Q: What does PBE+D3(BJ) give for SiSSe (space group P3m1)?
A: The elastic tensor component C44 is 12.28 GPa.

Q: What does PBE give for tetragonal InTlSSe (space group P4/mmm)?
A: The ΔEf is -0.3 eV/atom.